Computed values

Task: estimate the r2SCAN+U+rVV10 result for Rb3Mo2Cl9 [P63/mmc].
Answer: formation enthalpy -1.77 eV atom⁻¹

Q: What does r2SCAN+rVV10 give for triclinic AgSe₆Br₂ [P-1, #2]?
A: The formation enthalpy is -0.10 eV atom⁻¹.

Task: estimate the r2SCAN meta-GGA result for triclinic Ti-V-Mo compound Ti₆V₂Mo [P-1, #2].
Answer: formation enthalpy 0.01 eV atom⁻¹

Q: What does r2SCAN meta-GGA give for tetragonal barium molybdenum ruthenium phosphide BaMoRuP₂ [I-4m2, #119]?
A: The formation enthalpy is -0.85 eV atom⁻¹.

Task: estimate the r2SCAN meta-GGA result for cubic zirconium vanadium carbide Zr₃V₃C [Fd-3m, #227].
Answer: formation enthalpy -0.23 eV atom⁻¹

Q: What does r2SCAN meta-GGA give for hexagonal strontium platinum arsenide SrPtAs [P-6m2, #187]?
A: The formation enthalpy is -1.16 eV atom⁻¹.

Task: estimate the r2SCAN meta-GGA result for tetragonal Sc-Ru-Pd compound Sc₄RuPd₃ [P4/mmm, #123].
Answer: formation enthalpy -0.87 eV atom⁻¹

Task: estimate the r2SCAN+U result for tetragonal potassium sodium chromium oxide K₂NaCrO₄ [I-4, #82].
Answer: formation enthalpy -1.97 eV atom⁻¹

Q: What does r2SCAN meta-GGA give for Y2Zr [I4/mmm]?
A: The formation enthalpy is 0.13 eV atom⁻¹.

Task: estimate the r2SCAN+rVV10 result for La6As3PSe2 [C2/m].
Answer: formation enthalpy -2.03 eV atom⁻¹

Task: estimate the r2SCAN meta-GGA result for monoclinic Sr-Ag-Zn compound SrAg₁₁Zn [C2/m, #12].
Answer: formation enthalpy -0.09 eV atom⁻¹

Task: estimate the r2SCAN+rVV10 result for monoclinic platinum titanium sulfide PtTiS₄ [C2/m, #12].
Answer: formation enthalpy -0.90 eV atom⁻¹

Q: What does r2SCAN meta-GGA give for rhombohedral lithium uranium plutonium selenide Li₄UPu₃Se₈ [R-3m, #166]?
A: The formation enthalpy is -1.72 eV atom⁻¹.

Q: What does r2SCAN meta-GGA give for tetragonal Na₂CuSiS₄ [I-4, #82]?
A: The formation enthalpy is -0.93 eV atom⁻¹.

Q: What does r2SCAN meta-GGA give for tetragonal Sc-Zr-Zn compound Sc₃Zr₂Zn [P4/mmm, #123]?
A: The formation enthalpy is -0.11 eV atom⁻¹.

Task: estimate the r2SCAN+rVV10 result for CsLi3Ca4Br12 [Im-3].
Answer: formation enthalpy -2.08 eV atom⁻¹